Relaxed structures from a DFT study of an ordered monolayer of the thiol C12H26S (R-SH → RS* + ½ H2, R = dodecyl) on bare CoSi2(111), ending in a Si-Co-Si trilayer

They can include metastable forms, forms that only their symmetry keeps from distorting, and reference structures, such as a clean host or a free molecule. Many lattices were held, and may come from another functional. Learned potentials proposed many of the starting structures, and made any amorphous part.

A slab (24 C, 15 Co, 50 H, 2 S and 30 Si atoms), relaxed in rev-vdW-DF2 with the first 15 atoms held:
121
Lattice="-9.3821 3.2501 0 0 -6.5001 0 0 0 42" pbc="T T F"
Si -5.629 -3.25 1
Si -1.876 -3.25 1
Si -7.506 0 1
Si -3.753 0 1
Si 0 0 1
Co -3.753 -4.333 1.766
Co 0 -4.333 1.766
Co -5.629 -1.083 1.766
Co -1.877 -1.083 1.766
Co -7.506 2.167 1.766
Si -1.877 -5.417 2.532
Si -7.506 -2.167 2.532
Si -3.753 -2.167 2.532
Si 0 -2.167 2.532
Si -5.629 1.083 2.532
Si -5.632 -1.09 4.05
Si -1.865 -1.077 4.043
Si -0.028 -4.354 4.053
Si -3.746 -4.304 4.054
Si -7.488 2.138 4.052
Co -7.524 -2.192 4.844
Co -1.915 -5.417 4.909
Co -3.737 -2.127 4.894
Co -9.373 1.074 4.862
Co -5.594 1.073 4.922
Si -5.628 -3.235 5.612
Si -7.503 -0.014 5.622
Si -0.016 -0.007 5.646
Si -1.874 -3.238 5.686
Si -3.744 0.01 5.789
Si -7.52 -2.19 7.146
Si -1.911 -5.429 7.225
Si -3.737 -2.09 7.203
Si -9.372 1.078 7.179
Si -5.576 1.056 7.265
Co -0.008 -6.491 7.939
Co -5.622 -3.249 7.884
Co -7.493 -0.018 7.896
Co -1.887 -3.262 7.992
Co -3.725 -0.028 8.287
Si -5.7 -1.153 8.648
Si -9.365 -1.067 8.628
Si -3.776 -4.22 8.708
Si -1.794 -1.156 8.698
Si -7.495 2.148 8.678
S -3.882 0.881 10.413
H -1.457 -5.393 10.529
H -7.815 -2.283 10.759
S -7.674 1.789 10.802
C -2.271 -5.343 11.273
H -2.429 -3.198 11.276
H -5.414 -2.802 11.295
C -7.545 -3.027 11.531
C -2.266 -4.01 12.013
H -0.108 -3.814 12.014
H -2.157 0.299 11.959
C -6.164 -2.752 12.108
H -6.31 -0.588 12.074
H -8.319 -2.978 12.316
H -3.109 -3.967 12.727
C -0.941 -3.766 12.742
H -1.029 -1.611 12.701
H -3.946 -1.175 12.714
H -5.901 -3.554 12.824
C -6.099 -1.394 12.804
H -0.767 -4.575 13.478
C -0.903 -2.413 13.456
C -4.751 -1.138 13.475
H -8.133 1.032 13.533
H -4.871 1.018 13.496
H -6.9 -1.335 13.568
H -1.768 -2.332 14.144
H -4.534 -1.961 14.187
C -4.706 0.195 14.219
C -8.99 1.077 14.233
H -9.183 -3.265 14.282
H -2.547 0.403 14.287
H -6.818 -3.838 14.943
H -5.557 0.24 14.927
H -3.53 -3.909 15.045
H -8.838 0.25 14.954
C -3.406 0.433 14.985
C -8.967 2.408 14.988
C -7.637 -3.817 15.689
H -7.821 -1.662 15.737
H -0.407 -0.824 15.728
H -3.245 -0.405 15.692
C -3.393 -4.748 15.756
H -1.239 -4.589 15.889
H -4.269 -4.712 16.432
C -7.599 -2.487 16.443
H -5.451 -2.233 16.365
H -7.421 1.858 16.396
C -2.115 -4.52 16.562
H -2.244 -2.364 16.554
C -6.257 -2.219 17.125
H -8.408 -2.466 17.199
H -6.429 -0.062 17.199
H -1.998 -5.339 17.299
C -2.091 -3.177 17.291
H -9.318 0.258 17.359
H -6.032 -3.05 17.822
H -4.061 -0.66 17.805
C -6.207 -0.898 17.892
H -2.949 -3.121 17.987
H -0.932 -0.764 17.991
C -0.793 -2.917 18.056
C -4.859 -0.642 18.57
C -0.761 -1.553 18.748
H -7.011 -0.883 18.654
H -5.006 1.533 18.664
H -0.642 -3.716 18.809
H -7.971 1.909 18.783
H -4.636 -1.479 19.258
C -4.807 0.68 19.334
H -1.605 -1.481 19.458
C -8.827 1.968 19.476
H -3.819 0.844 19.796
H -8.815 2.969 19.938
H -5.563 0.707 20.136
H -8.655 1.228 20.275

A slab (24 C, 15 Co, 50 H, 2 S and 30 Si atoms), relaxed in rev-vdW-DF2 with the first 15 atoms held:
121
Lattice="-9.3821 3.2501 0 0 -6.5001 0 0 0 42" pbc="T T F"
Si -5.629 -3.25 1
Si -1.876 -3.25 1
Si -7.506 0 1
Si -3.753 0 1
Si 0 0 1
Co -3.753 -4.333 1.766
Co 0 -4.333 1.766
Co -5.629 -1.083 1.766
Co -1.877 -1.083 1.766
Co -7.506 2.167 1.766
Si -1.877 -5.417 2.532
Si -7.506 -2.167 2.532
Si -3.753 -2.167 2.532
Si 0 -2.167 2.532
Si -5.629 1.083 2.532
Si -3.759 -4.354 4.043
Si -0.019 -4.323 4.031
Si -5.605 -1.102 4.047
Si -1.854 -1.066 4.044
Si -7.534 2.172 4.06
Co -1.883 -5.388 4.896
Co -3.701 -2.187 4.875
Co -0.012 -2.177 4.94
Co -7.526 -2.144 4.871
Co -5.649 1.063 4.885
Si -5.623 -3.242 5.562
Si -0.018 -6.488 5.692
Si -7.529 0.007 5.73
Si -3.75 -0.01 5.673
Si -1.864 -3.249 5.777
Si -1.894 -5.388 7.198
Si -3.716 -2.196 7.176
Si -7.515 -2.087 7.16
Si -5.7 1.029 7.179
Si -9.378 1.068 7.259
Co -5.657 -3.265 7.824
Co -0.007 -6.492 8.001
Co -3.774 -0.011 7.982
Co -7.497 -0.008 8.232
Co -1.855 -3.245 8.27
Si -3.89 -4.381 8.618
Si -5.57 -1.186 8.629
Si -9.363 -1.159 8.689
Si -1.889 -1.001 8.66
Si -7.51 2.312 8.688
S -7.053 0.891 10.307
S -2.844 -3.53 10.355
H -1.772 -5.701 10.607
H -4.19 0.395 11.013
H -9.377 0.906 11.083
C -2.347 -5.043 11.282
H -8.65 -1.412 11.468
C -8.396 0.727 11.557
C -3.555 0.729 11.852
H -1.672 -4.686 12.074
H -2.441 -1.112 12.092
H -4.834 -1.738 12.206
C -8.281 -0.658 12.191
H -8.202 1.528 12.292
H -7.214 -0.899 12.353
H -4.17 1.416 12.462
C -3.139 -0.485 12.683
H -0.117 -6.129 13.141
C -4.332 -1.339 13.11
H -0.67 -3.659 13.442
H -3.198 -3.136 13.509
C -9.022 -0.808 13.523
H -5.654 -3.743 13.594
H -5.076 -0.699 13.626
H -2.581 -0.155 13.579
C -3.938 -2.494 14.028
C -9.062 -2.273 13.96
H -8.025 -2.641 14.082
H -8.528 -0.192 14.298
C -5.122 -3.347 14.483
H -0.884 -1.352 14.753
H -3.417 -2.092 14.92
H -3.991 1.348 14.872
H -5.851 -2.701 15.012
H -6.437 0.747 14.993
H -1.504 -5.415 15.121
C -0.467 -5.787 15.242
C -4.718 -4.503 15.398
C -0.498 -0.77 15.612
H -8.844 2.122 15.773
C -5.9 1.153 15.874
H -0.037 -5.203 16.077
H -4.18 -4.099 16.278
H -1.72 -3.147 16.345
H -4.775 -0.652 16.264
H -7.242 -1.213 16.425
H -6.625 1.804 16.4
H -2.378 -0.723 16.673
C -1.342 -1.076 16.847
C -5.491 0.004 16.796
C -1.37 -2.558 17.216
C -6.669 -0.835 17.294
H -0.339 -2.907 17.423
H -5.559 -2.662 17.595
H -0.968 -0.49 17.708
H -4.942 0.415 17.665
H -8.015 -3.249 17.841
H -2.617 -4.927 17.915
H -7.367 -0.187 17.861
H -3.286 -2.478 18.202
C -6.246 -2.015 18.172
C -2.266 -2.849 18.419
C -7.425 -2.844 18.68
C -2.343 -4.325 18.803
H -5.66 -1.638 19.031
H -1.34 -4.681 19.111
H -7.088 -3.694 19.295
H -1.912 -2.264 19.289
H -8.104 -2.23 19.297
H -3.618 -0.222 19.518
H -4.355 -4.284 19.585
C -3.348 -4.595 19.925
C -3.382 0.443 20.365
H -3.109 -3.95 20.791
H -2.403 0.126 20.764
H -4.135 0.271 21.15
